DFT results

two-atom system of uncharged Li and Tc in free space, lowest electronic state found, relative to the separate atoms / scalar-relativistic Hartree-Fock (remark: not checked against measurements) / interaction potential at an internuclear distance of 1.4 Å 7.170 eV / interaction potential at an internuclear distance of 1.5 Å 5.408 eV / interaction potential at an internuclear distance of 1.6 Å 4.120 eV / interaction potential at an internuclear distance of 1.8 Å 2.470 eV / interaction potential at an internuclear distance of 2 Å 1.498 eV / interaction potential at an internuclear distance of 2.2 Å 0.910 eV
single gas-phase pair of neutral Cr atoms, lowest electronic state found, relative to the separate atoms / scalar-relativistic PBE0 (remark: not checked against measurements) / interaction potential at an internuclear distance of 0.5 Å 1048.1 eV / interaction potential at an internuclear distance of 0.6 Å 526.7 eV / interaction potential at an internuclear distance of 0.7 Å 274.9 eV / interaction potential at an internuclear distance of 0.8 Å 150.1 eV / interaction potential at an internuclear distance of 0.9 Å 84.69 eV / interaction potential at an internuclear distance of 1 Å 47.77 eV
an isolated pair of neutral Li and Zr atoms, lowest electronic state found, relative to the separate atoms / scalar-relativistic Hartree-Fock (remark: not checked against measurements) / interaction potential at an internuclear distance of 1.4 Å 7.244 eV / interaction potential at an internuclear distance of 1.5 Å 5.234 eV / interaction potential at an internuclear distance of 1.6 Å 3.879 eV / interaction potential at an internuclear distance of 1.8 Å 2.197 eV / interaction potential at an internuclear distance of 2 Å 1.197 eV / interaction potential at an internuclear distance of 2.2 Å 0.586 eV
two-atom system of uncharged F and Fe in free space, lowest electronic state found, relative to the separate atoms / scalar-relativistic ωB97M-V (remark: not checked against measurements) / interaction potential at an internuclear distance of 0.9 Å 48.80 eV / interaction potential at an internuclear distance of 1 Å 28.70 eV / interaction potential at an internuclear distance of 1.1 Å 15.10 eV / interaction potential at an internuclear distance of 1.2 Å 6.511 eV / interaction potential at an internuclear distance of 1.3 Å 1.341 eV / interaction potential at an internuclear distance of 1.4 Å -1.674 eV
two-atom system of uncharged Sn and Cs in free space, lowest electronic state found, relative to the separate atoms / scalar-relativistic Hartree-Fock (remark: not checked against measurements) / interaction potential at an internuclear distance of 0.35 Å 9877.9 eV / interaction potential at an internuclear distance of 0.4 Å 6933.0 eV / interaction potential at an internuclear distance of 0.45 Å 5000.6 eV / interaction potential at an internuclear distance of 0.5 Å 3698.5 eV / interaction potential at an internuclear distance of 0.6 Å 2081.9 eV / interaction potential at an internuclear distance of 0.7 Å 1243.0 eV
two-atom system of uncharged Cu and Ta in free space, lowest electronic state found, relative to the separate atoms / scalar-relativistic CCSD(T) (remark: not checked against measurements; lacks spin-orbit coupling, which matters here; less sure, as one determinant describes the pair poorly) / interaction potential at an internuclear distance of 1 Å 142.4 eV / interaction potential at an internuclear distance of 1.1 Å 86.62 eV / interaction potential at an internuclear distance of 1.2 Å 52.99 eV / interaction potential at an internuclear distance of 1.3 Å 32.59 eV / interaction potential at an internuclear distance of 1.4 Å 20.15 eV
two-atom system of uncharged Ta and Os in free space, lowest electronic state found, relative to the separate atoms / scalar-relativistic r2SCAN (remark: not checked against measurements; lacks spin-orbit coupling, which matters here) / interaction potential at an internuclear distance of 1.8 Å -3.652 eV / interaction potential at an internuclear distance of 2 Å -5.624 eV
two-atom system of uncharged B and Lu in free space, lowest electronic state found, relative to the separate atoms / scalar-relativistic r2SCAN (remark: not checked against measurements) / interaction potential at an internuclear distance of 0.45 Å 761.1 eV / interaction potential at an internuclear distance of 0.5 Å 552.4 eV / interaction potential at an internuclear distance of 0.6 Å 309.3 eV / interaction potential at an internuclear distance of 0.7 Å 181.8 eV / interaction potential at an internuclear distance of 0.8 Å 108.1 eV / interaction potential at an internuclear distance of 0.9 Å 64.26 eV
two-atom system of uncharged Na and Fe in free space, lowest electronic state found, relative to the separate atoms / scalar-relativistic Hartree-Fock (remark: not checked against measurements) / interaction potential at an internuclear distance of 1.6 Å 6.859 eV / interaction potential at an internuclear distance of 1.8 Å 4.190 eV / interaction potential at an internuclear distance of 2 Å 2.701 eV / interaction potential at an internuclear distance of 2.2 Å 1.683 eV / interaction potential at an internuclear distance of 2.4 Å 0.989 eV
two-atom system of uncharged Ga and Sb in free space, lowest electronic state found, relative to the separate atoms / scalar-relativistic r2SCAN (remark: not checked against measurements) / interaction potential at an internuclear distance of 0.7 Å 750.7 eV / interaction potential at an internuclear distance of 0.8 Å 459.8 eV / interaction potential at an internuclear distance of 0.9 Å 280.0 eV / interaction potential at an internuclear distance of 1 Å 170.9 eV / interaction potential at an internuclear distance of 1.1 Å 105.9 eV / interaction potential at an internuclear distance of 1.2 Å 66.83 eV
an isolated pair of neutral Li and Pb atoms, lowest electronic state found, relative to the separate atoms / scalar-relativistic r2SCAN (remark: not checked against measurements) / interaction potential at an internuclear distance of 0.4 Å 797.0 eV / interaction potential at an internuclear distance of 0.45 Å 578.0 eV / interaction potential at an internuclear distance of 0.5 Å 429.8 eV / interaction potential at an internuclear distance of 0.6 Å 253.3 eV
two-atom system of uncharged H and Lu in free space, lowest electronic state found, relative to the separate atoms / scalar-relativistic Hartree-Fock (remark: not checked against measurements) / interaction potential at an internuclear distance of 1.3 Å 1.225 eV / interaction potential at an internuclear distance of 1.4 Å -0.209 eV / interaction potential at an internuclear distance of 1.5 Å -1.204 eV